1. TiSi2(001) (Strukturbericht C54, clean surface), surface Ti atom (bonded to H and 8 Si, and to Si of the adsorbate; level with the adsorbate-free surface's top heavy atom) beside reacted SiH2Cl2 (split into SiH2 (on Si and Ti) and 2 × Cl (on Ti)), coverage 0.64 × 10¹⁴ cm⁻²: PBEsol ΔSCF on r²SCAN+rVV10 geometries (remark: its lab check passed, but had no case like this; the thin slab distorts; the surface is metastable, as it has a lower form; other products may be lower) Ti 2p3/2 BE shift from the substrate signal 0.43 eV
2. clean (100)-oriented TiN surface, surface Ti atom (bonded to 5 N, and to C of the adsorbate; 0.1 Å below the adsorbate-free surface's top heavy atom) beside intact adsorbed (benzene)(1,3-cyclohexadiene)ruthenium, coverage 0.86 × 10¹⁴ cm⁻²: RPBE ΔSCF on r²SCAN+rVV10 geometries (remark: its lab check passed, but had no case like this; partly dissociated, with a bond stretched by over 18%) Ti 2p3/2 BE shift from the substrate signal 0.04 eV